First-principles data

| crystal | space group | system | method | remark | relative energy vs. the C2 ordering with 75% heteroatomic pairs [meV per atom] |
|---|---|---|---|---|---|
| ordered Ge₀.₅Si₀.₅O₂ | C2 | 38% unlike-species pairs, C2 ordering | LDA | doubtful: it includes the strain energy of another functional's geometry | -7.358 |